First-principles data

Task: estimate the r2SCAN result for LiAl$_3$O$_6$H$_2$ (R3m).
Answer: static dielectric constant ε$_0$ 30.2

Q: What does HSE06 give for TiCuGdLaO$_6$ (P2$_1$)?
A: The static dielectric constant ε$_0$ is 32.4.

Q: What does r²SCAN, with HSE06's ε∞ give for Hf$_2$Gd$_2$O$_7$ (Fd-3m)?
A: The static dielectric constant ε$_0$ is 35.0.

Task: estimate the HSE06 result for Ti$_4$Ag$_3$Li$_5$O$_{12}$ (C2/m).
Answer: static dielectric constant ε$_0$ 26.6

Task: estimate the r²SCANh result for Ga$_{18}$CdP$_{18}$S (R3).
Answer: static dielectric constant ε$_0$ 11.0

Task: estimate the r2SCAN result for ZrLi$_2$S$_3$ (C2/m).
Answer: static dielectric constant ε$_0$ 24.6

Task: estimate the r²SCAN+U, with HSE06's ε∞ result for V$_2$CuO$_6$ (P-1).
Answer: static dielectric constant ε$_0$ 11.6

Q: What does r²SCAN+U, with HSE06's ε∞ give for Cu$_2$SrO$_3$ (Cmmm)?
A: The static dielectric constant ε$_0$ is 10.0.

Task: estimate the HSE06 result for Nb$_4$TiZr$_3$O$_{12}$N$_4$ (P1).
Answer: static dielectric constant ε$_0$ 25.9

Task: estimate the r²SCAN+rVV10 result for Bi$_3$LiS$_5$ (P-1).
Answer: static dielectric constant ε$_0$ 97.3

Task: estimate the r2SCAN result for Ruddlesden-Popper Ti$_2$Ca$_3$O$_7$.
Answer: static dielectric constant ε$_0$ 68.2
As measured, Ti2Ca3O7 (Cmc21) has a static permittivity of 46 (ceramic, microwave frequency).

Task: estimate the r²SCAN+U, with HSE06's ε∞ result for TaCrO$_4$ (P2/c).
Answer: static dielectric constant ε$_0$ 19.6
In experiments on TaCrO4 (P42/mnm), the static permittivity is 9.7 (ceramic, at 4 GHz).

Q: What does r²SCAN0 give for Mg$_2$SrO$_3$ (Immm)?
A: The static dielectric constant ε$_0$ is 12.9.

Q: What does r²SCANh give for LiTaSF4 (P4/nmm)?
A: The static dielectric constant ε$_0$ is 4.9.

Task: estimate the r2SCAN result for Zn$_4$Si$_{10}$O$_{23}$F$_2$ (C2).
Answer: static dielectric constant ε$_0$ 4.4

Task: estimate the r2SCAN result for Sn$_3$Ca$_2$O$_8$ (R-3m).
Answer: static dielectric constant ε$_0$ 8.4